{"compound": "monoclinic PdTiSi₂(010) surface", "space_group": "P2₁/m", "system": "3.5 Å film", "method": "PBE", "work function [eV]": 4.55}
{"compound": "orthorhombic VTiS₂(010) surface", "space_group": "Pmc2₁", "system": "11.6 Å film", "method": "PBEsol", "work function [eV]": 2.99}
{"compound": "Ga2SeS", "system": "Cl substituting for Se in a sheet, 1 in 8", "method": "PBE", "remark": "doubtful: the k-mesh, or the interpolation on it, may be too coarse", "work function [eV]": 3.93}
{"compound": "gray arsenic(112̄0) surface", "system": "17.1 Å film", "method": "PBE", "work function [eV]": 4.73, "observed": "As (R-3m): work function = 3.75 eV (flagged relatively uncertain, photoemission)"}